Si(100)-(2×1), with one Cl on each dimer atom, after 3.4 exchanges per nm² of Cl for F, one impact of a neutral 25 eV Ar atom, incident along the normal, aimed at a point 0.1 Å from the highest Si atom, on a line that passes 0.58 Å from F 1.5 Å above the top and 0.10 Å from Si at the top, slab at 0 K, depths below the host's highest atom, negative above it by r2SCAN molecular dynamics (remark: one trajectory, not a mean) → projectile d_NN (t = 43.3 fs) 2.40 Å, projectile d_NN (t = 63.8 fs) 2.35 Å, projectile d_NN (t = 144.5 fs) 2.90 Å, projectile d_NN (t = 210.5 fs) 3.45 Å, projectile d_NN (t = 240.5 fs) 3.70 Å, projectile d_NN (t = 301 fs) 4.11 Å
(100) face of TiN with no adsorbed species, one impact of a neutral 25 eV Cl atom, incidence angle 0°, b = 1.08 Å from the topmost N and b = 1.12 Å from Ti 0.2 Å below the top, T_slab = 0 K, depth below the uppermost host atom, negative above by r2SCAN molecular dynamics (remark: one trajectory, not a mean) → projectile d_NN (t = 41.5 fs) 2.00 Å, projectile d_NN (t = 63.1 fs) 2.78 Å, projectile d_NN (t = 98.7 fs) 2.49 Å, projectile d_NN (t = 128.5 fs) 3.07 Å, projectile d_NN (t = 144.7 fs) 3.24 Å, projectile d_NN (t = 183.3 fs) 4.13 Å
reconstructed, unterminated β-Si3N4(0001) slab, one impact of a neutral 5 eV H atom, perpendicular impact aimed 0.1 Å from the highest Si atom, trajectory 0.10 Å from an Si lying 0.6 Å below the top and 1.66 Å from an N at the top, slab temperature 0 K, depth increasing into the slab from zero at the host's highest atom, negative above it by r2SCAN molecular dynamics (remark: one trajectory, not a mean) → projectile d_NN (t = 12.2 fs) 2.21 Å, projectile d_NN (t = 14.3 fs) 2.87 Å
amorphous SiO2 with 4.1 Si-CH3 per nm², one impact of a neutral 25 eV Ar atom, incident along the surface normal, on a trajectory passing 1.54 Å from the O atom 3.2 Å below the top and 1.40 Å from the O atom 5.8 Å below the top, substrate at 0 K, depth measured down from the topmost host atom, negative above it by r2SCAN molecular dynamics (remark: one trajectory, not a mean; a learned potential made the glass) → projectile d_NN (t = 465.2 fs) 3.39 Å